DFT results

Compound & Symmetry & Method & Smallest centre-to-centre separation of a waveguide pair at λ = 450 nm [nm] \\
\hline
monoclinic Ba$_{4}$Pb$_{4}$Ti$_{3}$Nb$_{4}$O$_{24}$ & Cm & MPB, on r2SCAN with the gap of HSE06 & 566 \\
LiRuAlH6 & R3 & MPB, on r2SCAN with the gap of HSE06 & 661 \\